Calculations on the ligand transfer F* + AlCl(CH3)2 → Cl* + AlF(CH3)2, which hands Cl to a top Zr atom (originally bonded to 5 F and 3 O; already with 2 Cl in place of as many F) on m-ZrO₂(1̄11) fluorinated to 18.0 F per nm² (simulation cell with a 1.33 nm² cross-section parallel to the surface) with r²SCAN+rVV10 (remark: not checked against measurements; the starting surface has a lower form; the surface is metastable, as it has a lower form) yield an adsorption energy before reaction (negative if bound) of -1.46 eV and a reaction energy (from the separated reactants to the adsorbed products, before desorption) of -1.02 eV.
Calculations on the reaction O-Co(C5H5)* + MeOH → O-Co(OMe)* + CpH (co-reactant's ligand exchange; following O-H* + CoCp2 → O-Co(C5H5)* + CpH; the grafted Co is bonded to one O and one OH of the surface) on OH-terminated α-cristobalite SiO₂(101), 4.9 single SiOH/nm² (cell cross-section 1.63 nm² parallel to the surface) with r²SCAN+rVV10 (remark: not checked against measurements; its electronic state is in doubt; the reference surface isn't in its lowest form; the reference surface relaxed to a lower form) yield an adsorption energy before reaction (negative if bound) of -0.98 eV.
With r²SCAN+rVV10, we obtain for the reaction O-H* + Si2Cl6 → O-Si(SiCl3)Cl2* + HCl (first ligand exchange; SiCl3 = trichlorosilyl) on Si₀.₅Ge₀.₅(100), with OH on each dimer's Si and H on its Ge, on alternate sides of the row (cell cross-section 1.22 nm² parallel to the surface) (remark: not checked against measurements; one random arrangement of the alloy) an adsorption energy before reaction (negative if bound) of -0.57 eV, a reaction energy (from the separated reactants to the separated products) of -0.61 eV, a reaction energy (from the separated reactants to the separated products, at the best site found) of -0.69 eV, a reaction energy (from the separated reactants to the adsorbed products, before desorption) of -0.88 eV and a desorption energy of the gaseous product of 0.28 eV.
With rev-vdW-DF2//r²SCAN+rVV10, we obtain for the ligand transfer Cl* + Hacnac → acnac* + HCl (acnac = 4-iminopent-2-en-2-olate), which hands acnac to a top Cu atom (originally bonded to 3 Cl) on (110) CuCl (simulation cell with a 1.60 nm² cross-section parallel to the surface) (remark: not checked against measurements; other bonds change too; the whole slab distorted, so it may not be the real surface) an adsorption energy before reaction (negative if bound) of -0.96 eV.